First-principles data

HfNi4Ga (F-43m) was studied in r2SCAN meta-GGA, where its bulk modulus equals 196 GPa.
Within r2SCAN+U, Li₂ZnMo₂O₈ (P1) is found to have a bulk modulus of 26 GPa.
Within r2SCAN meta-GGA, Heusler Co₂TiSn (Fm3̄m) is found to have a bulk modulus of 172 GPa.
ScInAl₂O₆ (Pmc2₁) was studied in r2SCAN meta-GGA, where its bulk modulus equals 225 GPa.
Within r2SCAN+rVV10, K₁₆Sr₂Mg₉NF₃₅ (Imm2) is found to have a bulk modulus of 58 GPa.
Na₅Ca₇Co₄N₁₂ (Pm) was studied in DFT (PBEsol), where its bulk modulus equals 73 GPa.
Within r2SCAN+rVV10, Ga₂GeTe₄ (R3̄m) is found to have a bulk modulus of 29 GPa.
Within r2SCAN meta-GGA, PbTa2O7 (C2/c) is found to have a bulk modulus of 124 GPa.